Computed values

DFT-r2SCAN run on YAl3N4 in Cm, #8, interstitial Pd atom (remark: with the framework broken) finished: binding energy of one added Pd atom = -1.77 eV
DFT-r2SCAN run on modified spinel magnesium orthosilicate, interstitial Pd atom finished: binding energy of one added Pd atom = -6.53 eV, volume that one added Pd atom takes up = 21.6 Å³, change of the cell's net moment with one Pd atom added = 0.00 μB
DFT-r2SCAN run on TiNb3Sn2C2 in P3m1, #156, interstitial Pd atom finished: binding energy of one added Pd atom = -2.47 eV, volume that one added Pd atom takes up = 20.3 Å³, change of the cell's net moment with one Pd atom added = 0.00 μB
r²SCAN+rVV10 run on Mg3CdSe4 in P-43m, #215, interstitial Pd atom finished: binding energy of one added Pd atom = -1.15 eV, volume that one added Pd atom takes up = 4.8 Å³, change of the cell's net moment with one Pd atom added = 0.00 μB
DFT-r2SCAN run on arsenopyrite-type iridium pernitride, interstitial Pd atom (remark: with the framework broken) finished: binding energy of one added Pd atom = -9.05 eV
r²SCAN+rVV10 run on MgHg3Te4 in P-43m, #215, interstitial Pd atom finished: binding energy of one added Pd atom = -0.62 eV, volume that one added Pd atom takes up = -2.5 Å³, change of the cell's net moment with one Pd atom added = 0.00 μB